{"compound": "MoPt3Ni", "space_group": "C2/c", "method": "PET-OMat-S (machine-learned potential)", "remark": "without LO-TO splitting", "maximum zone-center phonon frequency (no LO-TO splitting) [1/cm]": 209}
{"compound": "CsCrSb2S7", "space_group": "C2", "method": "SevenNet-l3i5 (machine-learned potential)", "remark": "without LO-TO splitting", "maximum zone-center phonon frequency (no LO-TO splitting) [1/cm]": 378}